First-principles data

[r²SCAN+rVV10] C3H6CrN2O6 in P21/m, at 2 GPa: lattice constant a = 7.142 Å, lattice constant b = 6.197 Å, lattice constant c = 7.868 Å, density = 2.224 g/cm³, mean distance to the nearest neighbour = 1.193 Å, change in volume = -9.015 %